* orthorhombic Sc2Mo3O12: HSE06 total magnetic moment per atom 0.00 μ_B/atom
* monoclinic SbTe2Se6 [No. 12]: r2SCAN+rVV10 total magnetic moment per atom 0.00 μ_B/atom